{"compound": "hydroxylated monoclinic ZrO₂(1̄11) surface (4.5 bridging OH/nm²)", "system": "Zr atom (in C4H13N2OZr; bonded to 2 N and O, and to 2 O of the surface) of the adsorbed product of the step O-Zr(NMe2)3* + H2O → O-Zr(NMe2)2(OH)* + HNMe2 (earlier: Zr(NMe2)4 binds at O-H and loses NMe2 as HNMe2), adsorption density 0.75 nm⁻²", "method": "HSE06 ΔSCF on r2SCAN+rVV10 geometries", "remark": "not checked against measurements; the product may have lower forms; less sure for a transition metal in a compound", "core-level Zr 3d5/2 binding-energy shift (relative to Zr bonded to 4 N in gaseous Zr(NMe2)4) [eV]": 0.34}